Calculated properties

We ran PBE0-D3(BJ)//ωB97X-D3(BJ) on the gas-phase dissociative ionization e⁻ + ZnMe(NC4H8) → ZnMe⁺ + NC4H8 + 2 e⁻ (ligand: pyrrolidino) (remark: not checked against measurements) and found that its 0 K thermochemical threshold energy is 10.06 eV.
When Si–O bond cleavage on electron attachment to gas-phase SiO giving O⁻ and neutral Si is calculated with r2SCAN-D4//ωB97X-D3(BJ) (remark: not checked against measurements), the 0 K thermochemical threshold energy is 6.55 eV.
We ran r2SCAN-D4//ωB97X-D3(BJ) on dissociative electron ionisation of an isolated ZrCl3(NC4H8) molecule giving neutral ZrCl2(NC4H8), Cl⁺ and 2 outgoing electrons (ligand: pyrrolidino) (remark: not checked against measurements) and found that its 0 K thermochemical threshold energy is 18.06 eV.
When the gas-phase ion-pair formation e⁻ + BMeBr → BBr⁻ + CH3⁺ + e⁻ is calculated with r2SCAN-D4//ωB97X-D3(BJ) (remark: not checked against measurements), the 0 K thermochemical threshold energy is 12.77 eV.